When a neutral Al vacancy (next to 8 Al and 2 Fe) in LaFeAl11 (P-1) (26-atom cell) is calculated with r2SCAN+SOC, the N(E) within ~0.4 eV of E<sub>F</sub> is 0.438 states/eV per atom.
We ran r2SCAN+D3(BJ) on PtSnV2Se8 (C2/m) (remark: doubtful: it includes the strain energy of another functional's geometry) and found that its E<sub>f</sub> is -0.6 eV/atom.
When IrCo2 (P-3m1) is calculated with PBEsol+DMFT (remark: not the ground state), the largest screened d-shell local moment in the paramagnetic phase is 0.889 μB and the largest instantaneous d-electron local moment is 1.666 μB.
When the Sr<sub>2</sub>P(10-11) surface (R-3m) (11.2-Å-thick slab) is calculated with MS-B86bl, the N(E) within ~0.2 eV of E<sub>F</sub> is 0.444 states/eV per atom.
When Ta<sub>5</sub>Se<sub>8</sub> (C2/m) is calculated with r²SCAN, the N(E) within ~0.4 eV of E<sub>F</sub> is 0.506 states/eV per atom.
We ran r2SCAN+rVV10 on a S atom occupying a P lattice site (site 1 of 3) in Al<sub>2</sub>B<sub>6</sub>N<sub>5</sub>P<sub>3</sub> (P3m1) (with 16.7% sulfur) (remark: doubtful) and found that its cell spin magnetic moment is 0.184 μB and its maximum atom-resolved spin moment is 0.021 μB.
When Rh<sub>8</sub>Al (I4/mmm) is calculated with HSE06, the N(E) within ~0.4 eV of E<sub>F</sub> is 1.034 states/eV per atom.
We ran PBEsol+SOC on a neutral Te-on-Cd antisite (next to 2 Se and 2 Te) in Cd2Hg2SeTe3 (Amm2) (32-atom cell) (remark: doubtful: the moment doesn't fit the electron count, so bands are partly filled on this k-mesh) and found that its cell spin magnetic moment is 0.816 μB, its maximum atom-resolved spin moment is 0.227 μB and its magnitude of the largest atomic orbital magnetic moment is 0.002 μB.
When a neutral Cu vacancy in ScCu2Si2 (I4/mmm) (25-atom cell) is calculated with mBEEF, the N(E) within ~0.4 eV of E<sub>F</sub> is 0.253 states/eV per atom.
We ran HSE03 on the CoNi(0 1 0) surface (Pnma) (7.9-Å-thick slab) and found that its N(E) within ~0.2 eV of E<sub>F</sub> is 0.300 states/eV per atom, its electron spin polarization in an energy window around E<sub>F</sub> is -9.05 % and its maximum atom-resolved spin moment is 2.176 μB.
We ran HISS on EuCrO4 (I41/amd) and found that its maximum atom-resolved spin moment is 5.969 μB.
We ran PET-OMat-S (machine-learned potential) on Ta<sub>3</sub>Fe<sub>7</sub>CoSn (R3m) and found that its G<sub>H</sub> is 69.72 GPa, its E<sub>Hill</sub> is 178.5 GPa, its c<sub>11</sub> is 232.3 GPa, its c<sub>12</sub> is 80.39 GPa, its c<sub>13</sub> is 85.93 GPa and its c<sub>33</sub> is 250.0 GPa.
When a Bi atom occupying a Si lattice site (site 1 of 4) in Ge<sub>3</sub>Si (P3m1) (substituted fraction x = 1/12) is calculated with LDA (remark: doubtful: it includes the strain energy of another functional's geometry), the energy of substitution is 1.1 eV.
When a neutral Mg vacancy (5-fold site) in CaMg4Rh (Pmma) (24-atom cell, from the pure elements) is calculated with optB86b-vdW (remark: doubtful: it includes the strain energy of another functional's geometry), the defect formation enthalpy ΔH<sub>f</sub> is 1.5 eV.
We ran r²SCAN on Pb8SeSTe6 (P-1) and found that its D<sub>calc</sub> is 7.958 g/cm^3, its average nearest-neighbour interatomic distance is 3.143 angstrom, its a-axis length is 7.863 angstrom, its cell parameter along the b axis is 9.070 angstrom, its unit cell dimension c is 9.070 angstrom and its avg. distance from S to its 6 NNs is 3.065 angstrom.
When Pt substituting for Ag in Pd4AgZn5 (P4/mmm) (1 in 4) is calculated with PBEsol, the energy of substitution is -1.1 eV.
When Zr<sub>4</sub>SeS<sub>3</sub> (I4mm) is calculated with SOGGA, the E<sub>f</sub> is -1.5 eV/atom.
We ran MACE-MPA-0+D3(BJ) (machine-learned potential) on a neutral Mg-on-Sn antisite defect (site 1 of 2) in MgSn<sub>2</sub>ZnO<sub>4</sub> (Pm) (32 atoms per supercell, pure elements as reference) and found that its defect formation enthalpy ΔH<sub>f</sub> is -2.3 eV.
We ran MACE-MPA-0 (machine-learned potential) on a neutral N vacancy defect (next to 3 Al and 1 Ga) in YGaAl<sub>6</sub>N<sub>8</sub> (P-42m) (32 atoms per supercell, pure elements as reference) and found that its defect formation enthalpy ΔH<sub>f</sub> is 4.4 eV.
We ran r2SCAN+rVV10 on the Ru<sub>4</sub>CoAl<sub>5</sub>(1 1 0) surface (P4/mmm) (6.3-Å-thick slab) and found that its N(E) within ~0.2 eV of E<sub>F</sub> is 0.724 states/eV per atom, its electron spin polarization in an energy window around E<sub>F</sub> is -21.16 % and its maximum atom-resolved spin moment is 1.401 μB.
We ran TASK on a freestanding sheet of CuAsSe<sub>2</sub> (Pnma) (number of layers: 2) and found that its E<sub>vac</sub> − E<sub>VBM</sub> is 4.5 eV.
We ran r²SCAN on the RhNiCu<sub>2</sub>(0 1 0) surface (C2/m) (7.7-Å-thick slab) (remark: doubtful) and found that its surface energy per unit area is 2.1 J m⁻².
When Ni<sub>4</sub>BC (I422) is calculated with PBEsol, the N(E) within ~0.4 eV of E<sub>F</sub> is 0.589 states/eV per atom and the mixing enthalpy with respect to I4/mcm Ni<sub>2</sub>B and I4/mcm Ni<sub>2</sub>C is -0.779 meV/atom.
When a neutral C interstitial defect in Ba<sub>4</sub>Ag<sub>3</sub>Cu (Pmm2) (32 atoms per supercell, pure elements as reference) is calculated with r²SCAN, the defect formation enthalpy ΔH<sub>f</sub> is 1.4 eV.
When a P atom occupying an As lattice site in RuPdAs (F-43m) (substituted fraction x = 1/16) is calculated with PBEsol, the N(E) within ~0.4 eV of E<sub>F</sub> is 0.484 states/eV per atom.
We ran SG4 on Ca<sub>4</sub>GaSb (P4/mmm) and found that its N(E) within ~0.4 eV of E<sub>F</sub> is 0.491 states/eV per atom.
When NbMo<sub>2</sub>Pt<sub>2</sub>Si<sub>6</sub> (Cm) is calculated with r2SCAN+SOC, the E<sub>f</sub> is -0.3 eV/atom.
We ran HSE06 on a neutral B interstitial defect in Au<sub>4</sub>In<sub>10</sub>Bi (P-1) (periodic cell with 30 atoms) and found that its N(E) within ~0.4 eV of E<sub>F</sub> is 0.314 states/eV per atom.
We ran HSE06 on the TiMoVO<sub>6</sub>(1 0 0) surface (P4<sub>2</sub>nm) (9.4-Å-thick slab) (remark: doubtful: this k-mesh is coarse for a metal) and found that its E<sub>vac</sub> − E<sub>VBM</sub> is 5.9 eV.
We ran PBEsol on the MgPb<sub>2</sub>S<sub>2</sub>Se(11-20) surface (P3m1) (4.1-Å-thick slab) and found that its computed energy band gap is 2.4 eV.
We ran PBEsol on Sn2GeSi (P63mc) and found that its N(E) within ~0.4 eV of E<sub>F</sub> is 0.243 states/eV per atom.
We ran HISS on the KLiCu<sub>2</sub>Cl<sub>4</sub>(1 0 0) surface (I222) (12.7-Å-thick slab) and found that its E<sub>vac</sub> − E<sub>VBM</sub> is 7.1 eV.